Computed values

the scandium yttrium aluminum nitride Sc₃YAl₂N₆ in P3̄m1 was studied in r2SCAN, where its calculated minimum direct band gap equals 1.496 eV.
Within rev-vdW-DF2, HfZr₂S₂Se₄ in P3m1 (at 3 GPa) is found to have a calculated minimum direct band gap of 0.875 eV.
ordered AlAs₀.₆Sb₀.₄ in Imm2 (+2% biaxial strain in the (001) plane) was studied in LDA, where its calculated minimum direct band gap equals 0.757 eV.
Within HSE06, Rb2HfBr4I2 in C2/m is found to have a calculated minimum direct band gap of 3.847 eV.